Task: estimate the r2SCAN result for a C interstitial paired with a C-on-Si antisite defect in 4H-SiC (4H polytype, charge +2, Cs symmetry, atom: one of the defect's two C, with 3 C as neighbours).
Answer: highest local vibrational mode (LVM) frequency with only this atom allowed to move 1117 cm-1, second-highest vibrational wavenumber from the single-atom partial Hessian (all other atoms frozen) 902 cm-1 and ν̃_E (softest axis, all other atoms fixed) 674 cm-1

Task: estimate the r2SCAN result for interstitial O paired with interstitial C in Si (charge 0, Cs symmetry, atom: the defect's O, with 3 Si as neighbours).
Answer: highest local vibrational mode (LVM) frequency with only this atom allowed to move 702 cm-1, second-highest vibrational wavenumber from the single-atom partial Hessian (all other atoms frozen) 444 cm-1 and ν̃_E (softest axis, all other atoms fixed) 270 cm-1

Task: estimate the RPBE at r²SCAN's lattice result for interstitial C in β-Si$_3$N$_4$ (charge 0, Cs symmetry, atom: the defect's C, with 1 N and 3 Si as neighbours).
Answer: highest local vibrational mode (LVM) frequency with only this atom allowed to move 845 cm-1

Task: estimate the r2SCAN result for an O interstitial paired with an O interstitial in quartz (SiO$_2$) (P3$_2$21, No. 154) (charge -2, C1 symmetry, atom: the other of the defect's two O, with 1 O and 1 Si as neighbours) (remark: further local modes may be missing).
Answer: highest local vibrational mode (LVM) frequency with only this atom allowed to move 712 cm-1, second-highest vibrational wavenumber from the single-atom partial Hessian (all other atoms frozen) 610 cm-1 and ν̃_E (softest axis, all other atoms fixed) 383 cm-1

Q: What does r2SCAN give for an O interstitial in corundum (Al$_2$O$_3$) (charge 0, C2 symmetry, atom: the defect's O, with 1 O and 3 Al as neighbours)?
A: The highest local vibrational mode (LVM) frequency with only this atom allowed to move is 751 cm-1, the second-highest vibrational wavenumber from the single-atom partial Hessian (all other atoms frozen) is 530 cm-1 and the ν̃_E (softest axis, all other atoms fixed) is 429 cm-1.